Computed values

[r2SCAN on HSE06 geometries] α-quartz SiO2, Al on the Si site (AlSi), charge 0, spin 1/2, about C1 symmetry, nucleus: O with 1 Si at 1.67 Å and 1 Al at 1.83 Å, with the most spin (remark: HSE06, which gave the structure, may spread the hole too far; in a test radical the isotropic part was over 25% off the all-electron value): isotropic ¹⁷O hyperfine constant A_iso = -64.4 MHz, anisotropic ¹⁷O hyperfine coupling constant b (A∥ = a + 2b) = -85.6 MHz
[r2SCAN on HSE06 geometries] o-HfO2 [Pca21, no. 29], native O interstitial (O_i), charge +1, spin 1/2, about C1 symmetry, nucleus: O with 3 Hf at 2.04 to 2.17 Å, 2.43 Å from the atom with the most spin (remark: this charge is never the stable one; the electron may be partly the host's own; in a test radical the isotropic part was over 25% off the all-electron value): isotropic ¹⁷O hyperfine constant A_iso = -9.19 MHz, anisotropic ¹⁷O hyperfine coupling constant b (A∥ = a + 2b) = -11.5 MHz